crystal; symmetry; system; method; remark; result
elementary step Rh(PF3)2* + * → Rh(PF3)* + PF3* on Rh(111); -; -; RPBE//rev-vdW-DF2; this method puts whole depositions too far uphill; reaction energy (each species adsorbed separately) -0.02 eV
InGaZnO4; P2/m; W substituting for In paired with Li substituting for Zn (W_In–Li_Zn), ordered cations, ground-state configuration in each charge state; HSE06; "the supercell may bias an open shell's anisotropy; not checked against measurements"; "lowest principal value of the elastic dipole (positive if it expands the crystal) (charge +1, Fermi level at the valence band top) -8.2 eV; middle principal value of the elastic dipole (positive if it expands the crystal) (charge +1, Fermi level at the valence band top) -4.1 eV; highest principal value of the elastic dipole (positive if it expands the crystal) (charge +1, Fermi level at the valence band top) 0.7 eV"
disordered RuO2 layer on Ru(0001), with 3.8 OH per nm² (a model of ruthenium's native oxide); -; reaction OH* + H2 → H* + H2O, 1.57 nm² cell; RPBE//r²SCAN+rVV10; "r2SCAN+rVV10 missed its lab check on barriers; its electronic state is in doubt; one patch of a glass that a learned potential made"; "activation barrier (from the adsorbed state) 0.58 eV; transition-state energy (relative to the separated reactants) 0.77 eV"
SiHOH* on Mo(110); -; -; rev-vdW-DF2; -; "shortest bond from adsorbate Si to surface Mo 2.46 Å; shortest bond from adsorbate H to surface Mo 1.84 Å; O-H bond length within the adsorbate 0.97 Å; O-Si bond length within the adsorbate 1.66 Å; Si-H bond length within the adsorbate 1.70 Å"
AlCp adsorbed on Al/Ni-terminated NiAl(110); -; -; detailed balance with unit sticking on RPBE//rev-vdW-DF2; the same calculation in rev-vdW-DF2 missed its lab check on binding energies; "log10 of the desorption rate constant in s⁻¹ (200 °C) -1.1; log10 of the desorption rate constant in s⁻¹ (300 °C) 1.9; log10 of the desorption rate constant in s⁻¹ (400 °C) 3.9"
the reaction RuO4* → RuO3* + O* on Ru(10-15) precovered with 8.9 O per nm²; -; 1.35 nm² cell; r²SCAN+rVV10//rev-vdW-DF2; "the same calculation in rev-vdW-DF2 missed its lab check on clean surfaces' barriers; the layer rearranges into a higher form than its reference, and a lower one may exist; the barrier may be too high, as the path starts above the reactants' lowest state; the search may have missed a lower arrangement of the layer; the saddle is mainly another motion than the bond's breaking"; activation barrier from the adsorbed reactant 0.74 eV
pristine AlN(10-10); -; ordered monolayer of the thiol C18H38S (R-SH → RS* + H*, R = octadecyl, H* on a surface anion); optB88-vdW on rev-vdW-DF2 geometries; "not checked against measurements; a small difference, which magnifies errors"; "reaction energy per added molecule (on going from 2.59 to 3.24 per nm², negative if favourable) -4.9 eV; reaction energy per added molecule (on going from 3.24 to 4.32 per nm², negative if favourable) -5.2 eV"
mono-H-terminated Si(100)-(2×1) (one H bonded to each dimer atom); -; etch step F2(g) → F (on a further Si and a further Si) + F (on its neighbour Si), with the surface's Si-Si parted (the first reaction of F2 near the Si-Si back bond of (*Si)2(*SiH)SiF), surface unit cell of 1.18 nm²; r²SCAN+rVV10; not checked against measurements; reaction energy (from the separated reactants to the product) -5.65 eV
C; Fd-3m; vanadium (V, which isn't a vacancy) on C's site, in its lowest form at each charge; HSE06; -; "lowest principal value of the elastic dipole (positive if it expands the crystal) (charge 0) 29.4 eV; middle principal value of the elastic dipole (positive if it expands the crystal) (charge 0) 29.4 eV; highest principal value of the elastic dipole (positive if it expands the crystal) (charge 0) 36.2 eV"
C54 TiSi2; -; C interstitial (C_i), minimum-energy geometry along the jump path; r²SCAN; "a rival form or path lies close; not checked against measurements"; "lowest principal value of the elastic dipole (positive if it expands the crystal) -3.4 eV; middle principal value of the elastic dipole (positive if it expands the crystal) -1.4 eV; highest principal value of the elastic dipole (positive if it expands the crystal) 15.0 eV"
the reaction CH3CH(CH2)NC(CH3)NCH(CH3)CH3* → CH3CH(CH3)NC(CH3)NC(CH2)CH3* + H* on Co/Si-terminated CoSi(100); -; -; rev-vdW-DF2; the barrier may be too low, as DFT didn't follow the whole path; "C-H distance in the transition state (breaking bond) 1.51 Å; magnitude of the transition state's imaginary frequency (rigid slab) 330 cm-1; net Bader charge on the adsorbate in the transition state -0.96 e; zero-point correction to the forward barrier -0.12 eV"
amorphous fluorinated silicon oxide (SiOF) with 7 at.% fluorine (simulation cell Si36F8O68); -; one Cl2 molecule, most favorable site in one cell, center to nearest glass atom 2.92 Å before insertion, shortest contact after insertion 3.16 Å for Cl–O, no thermal motion; r²SCAN+rVV10; the glass is a bond-switching model; "Bader charge of the molecule 0.01 e; bond length in the molecule 1.983 Å; largest displacement of an atom of the glass 0.25 Å; strain energy of the glass 0.04 eV"
a free-standing (100) film of 6 cation layers cut from rutile (P42/mnm) TiO2; -; 2×2 cell, with 2 × (O added as a peroxide) on each face per 54 Å² cell; r²SCAN+rVV10; "not checked against measurements; these methods wrongly put other TiO2 phases below rutile"; energy relative to the bulk rutile (P42/mnm) phase and free O2 at 0 K 382.1 meV per cation
the gas-phase dissociative electron attachment e⁻ + GeMeF3 → GeF3⁻ + CH3; -; -; B2GP-PLYP-D3(BJ)//ωB97X-D3(BJ); not checked against measurements; thermochemical threshold energy at 0 K -0.08 eV
wurtzite ZnO; P63mc; Ge on Zn's site, charge +2, no free-carrier scattering, 1e20 defects/cm³, 300 K, relaxation-time approximation; HSE06 (partly with r²SCAN force constants) + T-matrix and Boltzmann transport; "the same calculation in r2SCAN missed its lab check on dopants that give free carriers; the defect's scattering is probably a little low"; "phonon frequency (below which 50% of the heat is carried) 1.8 THz; phonon mean free path (below which 50% of the heat is carried) 190 nm"
single N_Al defect 4.7 Å beneath the Al-terminated (001) surface of θ-CuAl2; -; N displaced from the lattice site after relaxation; BEEF-vdW on rescaled rev-vdW-DF2 geometries; "the same calculation in rev-vdW-DF2 missed its lab check on pure metals; metastable, as a structure with a displaced host atom lies lower"; substitution energy (N taken from gaseous NH3 minus 3/2 H2, Al returned to solid Al) 1.07 eV